[r2SCAN] amorphous InGaZnO4 of low density (5.53 g/cm³), In atom (bonded to 6 O at 2.06 to 2.46 Å), defect-free, quenched sample 2 (remark: such values missed their lab check, which had only other elements; a learned potential made the glass; the sign means little, as η is near 1): quadrupole coupling C_Q of ¹¹⁵In = 232 MHz, field-gradient asymmetry η = 0.94